DFT results

Calculations on a Si dangling bond (backed by two O and one Si) near the interface of SiO2 on Si(111) (1.4 Å into the amorphous SiO2 from interface 1, total charge -1, reaction: Si-H + H in a bond of the channel → bare Si + H2) with DFT (r2SCAN) (remark: one path at one site in one model; the bonds that change differ from those named; the same calculation in HSE06 missed its lab check) yield an energy of the initial state relative to the neutral dangling bond alone, H2 in the gas and an electron at the conduction edge of Si of -0.63 eV.